At the DFT (PBEsol) level, CrWFe10 (Cm) shows a heat of formation of 0.04 eV/atom. At the DFT (PBEsol) level, Ti4Mo3 (Cm) shows a heat of formation of -0.10 eV/atom.